{"compound": "ZrHf7O4", "space_group": "Cm", "method": "DFT-PBEsol", "polycrystalline P-wave velocity [km s⁻¹]": 5.081, "speed of sound (shear waves, polycrystal) [km s⁻¹]": 2.976, "ΘD (elastic) [K]": 398.2}
{"compound": "Cd6S3Se2Te", "space_group": "P3m1", "method": "Stillinger-Weber (force field)", "elastic constant C44 [GPa]": 30.17, "ν (Hill average)": 0.255, "polycrystalline P-wave velocity [km s⁻¹]": 4.261, "speed of sound (shear waves, polycrystal) [km s⁻¹]": 2.445, "ΘD (elastic) [K]": 269.0}
{"compound": "CoAsTe", "space_group": "Pmn2_1", "method": "PET-OMAD-S (machine-learned potential)", "V/N [Å^3/atom]": 18.1}
{"compound": "CoPt3", "space_group": "Pm-3m", "system": "+2.4% shear strain between [110] and [001]", "method": "TPSS", "average DOS within approximately ±0.2 eV of the Fermi level [states/eV per atom]": 1.048, "mean Fermi velocity ⟨vF⟩ [10⁵ m/s]": 3.503, "near-EF spin polarization [%]": -21.15, "largest atomic spin magnetic moment [μB]": 2.045, "total energy per atom referenced to zero strain [meV per atom]": 3.361, "shear stress component [GPa]": 3.100, "observed": "unstrained CoPt3 (Cu3Au type, Pm-3m): ordered moment = 1.64 μB (for Co, atomically ordered)"}
{"compound": "Zn2AlMo3V6", "space_group": "Immm", "method": "DFT-PBEsol", "polycrystalline P-wave velocity [km s⁻¹]": 5.873, "speed of sound (shear waves, polycrystal) [km s⁻¹]": 2.519, "ΘD (elastic) [K]": 354.0}
{"compound": "BeHgS2", "space_group": "R3m", "method": "DFT-PBEsol", "remark": "doubtful", "static dielectric constant": 14.2}
{"compound": "CdRb3H5", "space_group": "I4/mcm", "method": "DFT-r2SCAN", "static dielectric constant": 8.1}
{"compound": "Al4CuPtY2", "space_group": "Amm2", "method": "DFT-PBEsol", "electrical resistivity at 300 K [μΩ cm]": 23.9}
{"compound": "Zn5STe4", "space_group": "R3m", "method": "DFT-HSE06", "heat of formation [eV/atom]": -0.64}
{"compound": "RhNb4", "space_group": "I4/m", "method": "SevenNet-l3i5 (machine-learned potential)", "remark": "without LO-TO splitting", "highest-frequency Γ mode without LO–TO splitting [cm^-1]": 188}
{"compound": "SnBePAs", "space_group": "I2_12_12_1", "method": "DFT-HSE06", "calculated bandgap energy [eV]": 1.40}
{"compound": "KCs4H5", "space_group": "R-3m", "method": "DFT-HSE06", "calculated bandgap energy [eV]": 3.33}